{"compound": "gaseous V(NH2)4", "method": "PBE0-D3(BJ)", "V-N distance (centre to ligand) [Å]": 1.847, "intrinsic atomic orbital charge on the central V [e]": 1.38, "Bader charge on the central V [e]": 2.02}
{"compound": "gaseous V(NEtMe)3⁻", "system": "quartet, anion of: tris(ethylmethylamido)vanadium", "method": "ωB97X-D3(BJ)", "V-N distance (center to ligand) [Å]": 1.987, "smallest N-V-N angle [degrees]": 118, "largest N-V-N angle [degrees]": 121}